Computed values

compound & space group & case & functional & remark & quadrupole coupling eQVzz/h of ⁹¹Zr [MHz] & net spin on the atom (in its Voronoi cell) [electrons] \\
\hline
monoclinic ZrO$_2$ & #14 & Zn replacing Zr, charge -1, spin 1/2, about C1 symmetry, nucleus: Zr with 7 O at 2.02 to 2.33 Å, 4.67 Å from the atom with the most spin & r²SCAN on HSE06 geometries & this charge is never the stable one & -24.2 & 0.003 \\